compound & symmetry & system & method & remark & result \\
\hline
monoclinic zirconia & P2$_1$/c, #14 & H$_\text{i}$-Va$_\text{O}$ associate, charge -1, on the O site with 4 Zr at 2.15 to 2.27 Å, atom: Zr with 1 H at 1.99 Å and 6 O at 2.09 to 2.29 Å, 2.0 Å from the defect & PBEsol ΔSCF on r2SCAN geometries & such values missed their lab check, which had only other elements & Zr 3d core-electron binding energy shift (ΔCEBE) relative to the pristine lattice -1.36 eV \\
quartz (silica) & P3$_2$21, #154 & O$_\text{i}$-Zr$_\text{Si}$ associate, charge -2, atom: Zr with 5 O at 1.96 to 2.04 Å, part of the defect & r2SCAN ΔSCF & such values missed their lab check, which had only other elements & Zr 3d BE shift referenced to the zirconium-on-silicon defect with charge 0 -2.43 eV; initial-state Zr 3d binding-energy shift with respect to the Zr_Si defect with charge 0 -2.36 eV; final-state contribution to the Zr 3d core-level shift relative to Zr on the Si site in charge state 0 -0.07 eV \\
zircon (ZrSiO$_4$) & - & Va$_\text{O}$-Va$_\text{O}$ associate, charge 0, atom: Zr with 6 O at 2.12 to 2.32 Å, 2.2 Å from the defect & HSE06 ΔSCF on r2SCAN geometries & such values missed their lab check, which had only other elements & Zr 3d core-electron binding energy shift (ΔCEBE) relative to the pristine lattice -1.70 eV \\
a-ZrO$_2$ on a-Al$_2$O$_3$ & - & Zr atom (bonded to 7 O at 2.01 to 2.72 Å; 3.9 Å from the defect's centre; 1.6 Å into the amorphous ZrO2 from the interface) at interstitial H (charge +1; 1.6 Å into the amorphous Al2O3 from the interface) in a stack & PBEsol ΔSCF on HSE06 geometries & atoms' shifts narrowly missed their lab check; one small model of the interface & E$_B$(Zr 3d, with defect) − E$_B$(Zr 3d, same atom without defect) 0.28 eV; initial-state component of the Zr 3d CLS vs. the same atom in the defect-free cell 0.29 eV; final-state term of ΔE$_B$(Zr 3d) relative to the same atom in the defect-free model -0.01 eV \\
monoclinic ordered Hf$_{0.5}$Zr$_{0.5}$O$_2$ & Pc, #7 & Si$_\text{Hf}$-C$_\text{O}$ associate, polar orthorhombic phase, Hf and Zr in alternate (001) planes, charge -2, on the O site with 2 Hf at 2.13 to 2.25 Å and 2 Zr at 2.13 to 2.26 Å, atom: Zr with 6 O at 2.11 to 2.40 Å and 1 C at 2.17 Å, 2.2 Å from the defect & r2SCAN ΔSCF & such values missed their lab check, which had only other elements & Zr 3d core-electron binding energy shift (ΔCEBE) relative to the pristine lattice -1.35 eV; initial-state component of the zirconium 3d XPS chemical shift, referenced to the defect-free host -0.97 eV; screening contribution to the Zr 3d binding-energy shift with respect to the pristine crystal -0.38 eV \\
layer of (100)-oriented o-Hf$_{0.5}$Zr$_{0.5}$O$_2$ with an amorphous SiO$_2$ underlayer & - & Zr atom (bonded to 6 O at 2.08 to 2.56 Å; 1.7 Å from the defect's centre; 6.3 Å into the orthorhombic Hf0.5Zr0.5O2 from the interface) at an O vacancy (charge -2; 5.7 Å into the orthorhombic Hf0.5Zr0.5O2 from the interface) in a stack & r2SCAN ΔSCF on HSE06 geometries & atoms' shifts narrowly missed their lab check; one small model of the interface; the alloy is an ordered stand-in & E$_B$(Zr 3d, with defect) − E$_B$(Zr 3d, same atom without defect) -2.37 eV \\